Calculated properties

Crystal, Symmetry, System, Functional, Remark, Enthalpy relative to the P63/mmc phase [meV atom⁻¹]
D022 Mn3Ga, I4/mmm, pressurized to 4 GPa, BEEF-vdW, doubtful: it includes the strain energy of another functional's geometry, -112.4
Mn, Im-3m, at 10 GPa, r2SCAN, doubtful: it includes the strain energy of another functional's geometry, -79.26